DFT results

zinc-blende ZnSe | DD-r2SCANH | calculated largest energy gap near the Fermi level: 2.901 eV | calculated highest occupied to lowest unoccupied eigenvalue gap: 2.901 eV [measured: band gap 2.7 eV (p-type)]